## reaction of [WO₂(H₃SiO₄)(OH)(H₂O)₂] with H₄SiO₄ in water to give [WO₂(H₃SiO₄)₂(H₂O)₂] and H₂O, ligand, in any protonation state: silicate
r2SCAN-D4/SMD//B3LYP-D4 with no outer waters results
remark: not checked against measurements, and ωB97M-V/SMD's mean absolute error on binding constants is 8.1 log units
log10 of the equilibrium constant at 25 °C: 0.2

## the gas-phase dissociation NbO(OH)2⁺ → Nb(OH)2 + O⁺
ωB97M-V//ωB97X-D3(BJ) results
remark: not checked against measurements
dissociation energy at 0 K: 13.33 eV

## elementary step CHICO* + O* → CICO* + OH* on Ru(0001)
harmonic transition-state theory on optB88-vdW//rev-vdW-DF2 results
remark: the same calculation in rev-vdW-DF2 missed its lab check on barriers; further bonds break past the saddle
log10 of the forward rate constant in s⁻¹ (200 °C, per site at unit coverages): -27.9
log10 of the forward rate constant in s⁻¹ (300 °C, per site at unit coverages): -20.3
log10 of the forward rate constant in s⁻¹ (400 °C, per site at unit coverages): -14.9

## β-Si₃N₄, complex formed by a C substitutional on Si and a C substitutional on Si, charge -4, C1 but nearly Cs symmetry, local vibrational mode: the 2nd highest of 5 found about its light atoms
r2SCAN results
remark: the structure may be metastable in r2SCAN; further local modes may be missing
share of the mode's kinetic energy (on the defect's C nearest to C): 0.64
share of the mode's kinetic energy (on an N 1.19 Å from the defect's C): 0.29
share of the mode's kinetic energy (on an N 1.43 Å from the defect's C, the higher in share of 2 such): 0.03
share of the mode's kinetic energy (on an N 1.43 Å from the defect's C, the lower in share of 2 such): 0.03
angle of the motion from the c axis (for the defect's C nearest to C): 90 degrees